[RPBE] a C dangling bond (backed by three C, a C on a Si site of the top layer) near the interface of SiO2 on the polar faces of 4H-SiC (model 4), 0.9 Å into the 4H-SiC from interface 1, the Si face, (0001), of 4H-SiC against SiO2, total charge 0, reaction: C-H + H′2 → C-H′ + HH′ (remark: one path at one site in one model; the same calculation in HSE06 missed its lab check): energy of the reaction's starting structure, taking the isolated uncharged passivated site plus H2 in vacuum as zero = 0.50 eV, transition-state energy ETS referenced to the isolated neutral passivated dangling bond and H2(g) = 4.55 eV, E_final − [E(isolated neutral passivated site) + E(H2, gas)] = 0.50 eV
[r2SCAN+rVV10] O(Hf)3 dangling-bond defect near the a-HfO2/ML-WS2 interface, 1.4 Å into the amorphous HfO2 from interface 2, total charge 0, reaction: O-H + H′2 → O-H′ + HH′ (remark: one path at one site in one model; not checked against measurements): energy of the reaction's starting structure, taking the isolated uncharged passivated site plus H2 in vacuum as zero = 0.33 eV, E_final − [E(isolated neutral passivated site) + E(H2, gas)] = 0.33 eV
[r2SCAN+rVV10] O dangling bond (backed by one Si) near the interface of SiO2 on Si(001), 3.8 Å into the amorphous SiO2 from interface 1, total charge 0, reaction: O-H + H′2 → O-H′ + HH′ (remark: one path at one site in one model; the reactants have a lower arrangement; the same calculation in HSE06 missed its lab check): energy of the reaction's starting structure, taking the isolated uncharged passivated site plus H2 in vacuum as zero = -0.02 eV
[HSE] three-coordinated Si defect (2 × N, 1 × O neighbors) near the interface of Si(001) with Si2N2O, 3.5 Å into the amorphous Si2N2O from interface 1, total charge 0, reaction: Si-H + H′2 → Si-H′ + HH′ (remark: one path at one site in one model; not checked against measurements): energy of the reaction's starting structure, taking the isolated uncharged passivated site plus H2 in vacuum as zero = 0.84 eV, transition-state energy ETS referenced to the isolated neutral passivated dangling bond and H2(g) = 2.85 eV, E_final − [E(isolated neutral passivated site) + E(H2, gas)] = 0.27 eV
[r2SCAN+rVV10] Si(001)/Si4O5N2 interface, Si dangling bond (backed by three Si, a model of the Pb1 centre) near the interface, 1.0 Å into the Si from interface 2, total charge 0, reaction: Si-H + H′2 → Si-H′ + HH′ (remark: one path at one site in one model; an end point may not be fully relaxed; the same calculation in HSE06 missed its lab check): energy of the reaction's starting structure, taking the isolated uncharged passivated site plus H2 in vacuum as zero = 0.33 eV, transition-state energy ETS referenced to the isolated neutral passivated dangling bond and H2(g) = 3.53 eV, E_final − [E(isolated neutral passivated site) + E(H2, gas)] = 0.33 eV
[HSE] an N dangling bond (backed by three Ga) near the interface of Si3N4 on the polar faces of GaN, 0.8 Å into the GaN from interface 2, the N face, (000-1), of GaN against Si3N4, total charge 0, reaction: N-H + H′2 → N-H′ + HH′ (remark: one path at one site in one model; an end point may not be fully relaxed; the path dips below its start; not checked against measurements): energy of the reaction's starting structure, taking the isolated uncharged passivated site plus H2 in vacuum as zero = 0.43 eV
[r²SCAN] Si_3≡Si• centre near the interface of SiO2 on Si0.75Ge0.25(001) strained to Si, 0.8 Å into the Si0.75Ge0.25 from interface 2, total charge 0, reaction: Si-H + H′2 → Si-H′ + HH′ (remark: one path at one site in one model; the same calculation in HSE06 missed its lab check): energy of the reaction's starting structure, taking the isolated uncharged passivated site plus H2 in vacuum as zero = 0.26 eV, transition-state energy ETS referenced to the isolated neutral passivated dangling bond and H2(g) = 2.71 eV, E_final − [E(isolated neutral passivated site) + E(H2, gas)] = 0.26 eV
[HISS] unsaturated bond on a Ge atom bonded to three O atoms, close to the interface of GeO2 on Ge(001), 3.7 Å into the amorphous GeO2 from interface 2, total charge 0, reaction: Ge-H + H′2 → Ge-H′ + HH′ (remark: one path at one site in one model; not checked against measurements): energy of the reaction's starting structure, taking the isolated uncharged passivated site plus H2 in vacuum as zero = -0.02 eV, transition-state energy ETS referenced to the isolated neutral passivated dangling bond and H2(g) = 3.39 eV
[r²SCAN] N DB with two Si back bonds near the Si3N4/Al0.25Ga0.75N interfaces on the polar faces, 3.3 Å into the amorphous Si3N4 from interface 1, the metal face, (0001), of Al0.25Ga0.75N against Si3N4, total charge 0, reaction: N-H + H′2 → N-H′ + HH′ (remark: one path at one site in one model; not checked against measurements): energy of the reaction's starting structure, taking the isolated uncharged passivated site plus H2 in vacuum as zero = 0.46 eV, transition-state energy ETS referenced to the isolated neutral passivated dangling bond and H2(g) = 2.29 eV, E_final − [E(isolated neutral passivated site) + E(H2, gas)] = 0.46 eV
[HISS] Si dangling-bond defect backed by Ge, O and Si, one each, near the interface of HfO2/SiO2 on Si0.75Ge0.25(001) strained to Si, 0.6 Å into the Si0.75Ge0.25 from interface 1, the upper (001) face of Si0.75Ge0.25 against SiO2, total charge 0, reaction: Si-H + H′2 → Si-H′ + HH′ (remark: one path at one site in one model; an end point may not be fully relaxed; the same calculation in HSE06 missed its lab check): energy of the reaction's starting structure, taking the isolated uncharged passivated site plus H2 in vacuum as zero = 0.53 eV, E_final − [E(isolated neutral passivated site) + E(H2, gas)] = 0.26 eV